First-principles data

According to DFT (LDA), Li7TaO6 (R3) (-1.5% uniaxial strain along [0001]) has an energy relative to the unstrained cell of 1.106 meV/atom and a uniaxial stress, positive in tension of -2.403 GPa.

According to DFT (r2SCAN), GeC (P3m1) (under biaxial strain of -3% in the (0001) plane) has an energy relative to the unstrained cell of 36.56 meV/atom and a mean in-plane stress, positive in tension of -17.43 GPa.

According to DFT (r2SCAN), TaNbMo2Co8 (P3m1) (-1% uniaxial strain along [1-100]) (remark: doubtful) has an energy relative to the unstrained cell of 0.962 meV/atom and a uniaxial stress, positive in tension of -2.352 GPa.

According to DFT-PBEsol, SrZrO3 (Imma) (+3.6% shear strain between [010] and [001]) has an energy relative to the unstrained cell of 4.287 meV/atom and a shear stress of 2.790 GPa.

At the SevenNet-0 (machine-learned potential) level, ordered Mg0.25Hg0.75S0.75Se0.25 (Pm) (under biaxial strain of +1% in the (001) plane) shows an energy relative to the unstrained cell of 0.997 meV/atom and a mean in-plane stress, positive in tension of 0.600 GPa.

At the PET-MAD-S 1.6 (machine-learned potential) level, Hf3Ti2NbN6 (Amm2) (+4.5% uniaxial deformation along [100], cell otherwise fixed) shows an energy relative to the unstrained cell of 31.20 meV/atom and a uniaxial stress, positive in tension of 18.62 GPa.

According to DFT-PBE, wurtzite AlAs (P6_3mc) (under biaxial strain of +3% in the (0001) plane) has an energy relative to the unstrained cell of 19.24 meV/atom and a mean in-plane stress, positive in tension of 4.169 GPa.

According to MACE-MPA-0 (machine-learned potential), 8H-SiC (under biaxial strain of +1.6% in the (0001) plane) has an energy relative to the unstrained cell of 9.458 meV/atom and a mean in-plane stress, positive in tension of 8.749 GPa.